DFT results

triclinic TlPuH₂Br₈ (P1̄) by DFT-HSE06 -> calculated bandgap energy 1.05 eV
cubic Ba₂InZrO₆ (Fm3̄m) by DFT-HSE06 -> calculated bandgap energy 0.00 eV
rhombohedral Cs₅Rb₃F₈ (R3̄m) by DFT-HSE06 -> calculated bandgap energy 7.27 eV
HgMnI3 (P-1) by DFT-HSE06 -> calculated bandgap energy 2.69 eV
GdDyCu2O4 (P-3m1) by DFT-HSE06 (remark: 4f levels left out) -> calculated bandgap energy 3.92 eV
alpha-NaFeO2-type SrHfN2 (R-3m) by DFT-HSE06 -> calculated bandgap energy 1.19 eV
triclinic Ni(UO₂)₂(PO₄)₂·12H₂O (P1̄) by r2SCAN+U+rVV10 -> calculated bandgap energy 2.38 eV
monoclinic FrMoCl₆ (C2/c) by DFT-HSE06 -> calculated bandgap energy 1.21 eV
rhombohedral CaPtF₆ (R3̄) by GW (G₀W₀@r2SCAN) -> calculated bandgap energy 7.10 eV
inverse trirutile Cr₂WO₆ by GW (G₀W₀@r2SCAN) -> calculated bandgap energy 2.03 eV
triclinic C₁₇H₁₃BrN₄O₂ (P1̄) by r2SCAN+rVV10 -> calculated bandgap energy 2.70 eV
KCl5 (Cm) by DFT-HSE06 -> calculated bandgap energy 3.66 eV